Computed values

α-sodium iridate; MS2 (remark: doubtful: it includes the strain energy of another functional's geometry); energy of formation: -1.28 eV per atom
ordered In0.5Ga0.5AlO3 in R3, rhombohedral; GGA-PBEsol; elastic constant C44: 68.80 GPa; highest zone-centre vibration of the computed cell: 690.2 cm⁻¹; energy of mixing from GaAlO3 and InAlO3 in the R3 structure: 3.212 meV/atom
LaYNb2O8 in C2, Mo substituting for Nb (site 2 of 2), 1 in 4; DFT-LDA; net spin moment of the cell: 1 μB
Ti6CN5 in C2/m, monoclinic, (010) surface, 9.0 Å thick film; optB88-vdW (remark: doubtful: it includes the strain energy of another functional's geometry); surface energy: 3.04 J/m²
ordered Hf0.5Ti0.5N in P4/mmm, tetragonal, (110) surface, 11.1 Å thick film; GGA-PBE; surface energy: 1.30 J/m²
cubic palladium diselenide, (001) surface, 9.4 Å thick film; GGA-PBE; mean distance to the nearest neighbour: 2.474 Å; distance between the film's outermost nuclei: 7.884 Å; shortest distance between two atoms: 2.401 Å
TaAsP in C2/m, monoclinic, (100) surface, 11.9 Å thick film; GGA-PBEsol; mean distance to the nearest neighbour: 2.544 Å; distance between the film's outermost nuclei: 10.25 Å; shortest distance between two atoms: 2.428 Å
Cd2ZnHgSe4 in Pc; GGA-PBE; volume: 28.3 Å³ per atom